DFT results

clean (111) facet of Cu, reaction C3H7Cl2Si* → C3H7* + Cl2Si* at a full inhibitor layer of trichloro(propyl)silane (bound by Si(nPr)Cl3 → SiC3H7Cl2* + Cl*; 2.0 per nm²), lateral cell area: 1.48 nm²
functional: transition-state theory on optB88-vdW//r2SCAN+rVV10
remark: r2SCAN+rVV10 missed its lab check on layers' densities and losses; an unconfirmed saddle; the product can fall back, so it assumes a further step that takes 1 s; the products may lie far above their lowest places; with estimated vibrations
log10 of the net rate per site in s⁻¹, ignoring competing reactions (150 °C): -18.1
log10 of the net rate per site in s⁻¹, ignoring competing reactions (250 °C): -14.6
log10 of the net rate per site in s⁻¹, ignoring competing reactions (350 °C): -12.3
log10 of the net rate per site in s⁻¹, ignoring competing reactions (450 °C): -10.6

substitutional nitrogen impurity (N_O) in an amorphous oxide of In and Zn in the atomic ratio 5:1, charge state 0, N–In bond lengths 2.10, 2.18 and 2.29 Å
functional: r2SCAN meta-GGA
remark: a learned potential made the glass
Bader charge of that N: -1.13 e

bare Ir(111), N atom (bonded to H and 2 C, and to Ir of the surface) of intact adsorbed HNMe2, coverage 0.98 per nm²
functional: PBEsol ΔSCF on r2SCAN+rVV10 geometries
remark: not checked against measurements
core-level N 1s binding-energy shift (relative to N bonded to H and 2 C in gaseous HNMe2, after adding the adsorbate-free surface's work function): 0.67 eV

gaseous In(hmds), name: (bis(trimethylsilyl)amido)indium
functional: binary-encounter-Bethe (BEB) theory on Hartree-Fock orbitals with an ωB97M-V threshold
remark: not checked against measurements
peak total electron-impact ionization cross section: 29.4 Å²
electron energy at the peak of the ionization cross section: 72 eV

oxidation of the Si–H bond in the silicon cluster model SiH2(SiH3)–H by aqueous H2O2, single-step oxidation in 1 M etchant, 3 extra water molecules treated explicitly
functional: ωB97M-V/C-PCM//B3LYP-D4
remark: this method missed its lab check
Gibbs energy of the reactant complex relative to the separated reactants (25 °C): 35.5 kJ/mol
Gibbs energy of the transition state relative to the separated reactants (Si-O forms, H-O forms, Si-H breaks and O-O breaks, 25 °C): 148.0 kJ/mol
Gibbs energy of the product complex relative to the separated reactants (25 °C): -389.3 kJ/mol

LiF(100) facet, reaction Li* + F* + CH4(g) → Li(CH3)* + HF(g) at a top Li atom (originally bonded to 5 F), lateral cell area of 1.18 nm²
functional: ωB97M-V//r2SCAN+rVV10
remark: not checked against measurements
reaction energy of the ligand's uptake: 3.57 eV

initially bare Ge(100), with buckled dimers (p(2×2)), after adsorbing 6.3 O per nm², removal of one surface atom as GeO(g), 1.28 nm² cell
functional: rev-vdW-DF2//r2SCAN+rVV10
remark: not checked against measurements; a rebuilt layer, which a real surface needn't reach; an upper bound
removal energy (at the easiest site found, with any ligands taken from the surface): 2.53 eV

a free-standing (100) film of 6 cation layers cut from polar orthorhombic (Pca21) Hf0.5Zr0.5O2, polar axis c, Hf and Zr in alternate planes, 1×2 cell, bare, doped with 2 N for O and 1 O vacancy per 51 Å² cell, dopants in the middle layers
functional: r2SCAN+rVV10
remark: not checked against measurements; the doped film is only metastable; the k-mesh can miss a band edge
ionisation energy (face with the higher vacuum level before doping): 7.13 eV
ionisation energy (face with the lower vacuum level before doping): 7.16 eV
electron affinity (face with the higher vacuum level before doping): 3.55 eV
electron affinity (face with the lower vacuum level before doping): 3.58 eV
calculated band gap (counting any surface states): 3.58 eV